DFT results

Cd₂PbSe₂Te (P3m1, no. 156) was studied in WC, where its average electron effective mass equals 0.18 m_0.
CaPdO₃ (P6₃/mmc, no. 194) (under 4 GPa pressure) was studied in r2SCAN-L, where its average electron effective mass equals 0.91 m_0.
Cs₂PbF₂Br₄ (I4/mmm, no. 139) was studied in SCAN, where its average electron effective mass equals 0.63 m_0.
C₃H₃N₇S₃ (P-1, no. 2) (under 1.5 GPa pressure) was studied in r2SCAN+D3(BJ) (remark: doubtful: the cell isn't fully relaxed), where its average electron effective mass equals 1.09 m_0.
Within EV93, RbTaP2O8 (C2/m) (remark: doubtful) is found to have an average electron effective mass of 1.16 m_0.
Ca₃HfTiO₇ (I4mm, no. 107) (under 16 GPa pressure) was studied in LAK, where its average electron effective mass equals 0.68 m_0.
Sr₂ZrO₂S₂ (I4/mmm, no. 139) was studied in GGA-PBEsol (remark: doubtful), where its average electron effective mass equals 0.74 m_0.
GaCl2 (Cm) was studied in r²SCAN (remark: doubtful), where its average electron effective mass equals 1.44 m_0.
Within r²SCAN, θ-Al2O3 (C2/m) is found to have an average electron effective mass of 0.39 m_0.
TaNbI6Br2 (C2) (+1.5% uniaxial strain along [010], other dimensions held) was studied in SG4, where its average electron effective mass equals 1.77 m_0.
Within r²SCAN, FeSi2 (Cmce) (-1.5% biaxial strain in the (100) plane) (remark: doubtful) is found to have an average electron effective mass of 7.55 m_0.
Within r²SCAN, Mg₂LaTaO₆ (R-3, no. 148) (remark: doubtful) is found to have an average electron effective mass of 1.57 m_0.